First-principles data

At the r2SCAN+rVV10 level, the band of the bend of OH bonded to Si (mixed with the Si-O stretch of OH bonded to Si; the higher in wavenumber of 2 such; one mode per cell) at the reacting site before the step O-SiH2I* + H2O → O-SiH2(OH)* + HI (earlier: SiH2I2 binds at O-H and loses I as HI) on (101)-oriented alpha-cristobalite SiO$_{2}$ with 4.9 Q3 Si-OH surface sites per nm² (simulation cell of 1.6 nm²) (remark: not checked against measurements) shows an IR intensity per cell with the field normal to the surface of 160 km/mol. According to GGA-PBEsol, the band of the N-H stretch of hydrogen-bonded NH2 bonded to Hf and Si (the higher in wavenumber of 2 such; one mode per cell) at the reacting site after the step N-HfCl(NH2)2* + NH3 → N-Hf(NH2)3* + HCl (earlier: HfCl4 binds at N-H and loses Cl as HCl, then NH3 replaces the grafted group's Cl with NH2, releasing HCl (twice)) on β-Si$_{3}$N$_{4}$(0001) covered with NH$_{2}$ (6.0 nm⁻²) and NH (6.0 nm⁻²) (simulation cell of 1.5 nm²) (remark: not checked against measurements; the product may have lower forms; rough, from few k-points) has an infrared intensity per cell, sum of the two in-plane polarizations of 460 km/mol.